Simulation summary

Crystal	Space group	Case	Theory	Work function [eV]
TaNb3C2	Pmn21	(100) surface, 9.2 Å film	PBEsol	3.52
Ni2Sc2Si	#71	(100) surface plane, 3.9 Å slab	PBEsol	3.87
Cu4Y	#139	(001) surface plane, 8.9 Å slab	PBEsol	3.56
Ti2W	P21/m	(010) surface, 6.7 Å film	HSE06	4.53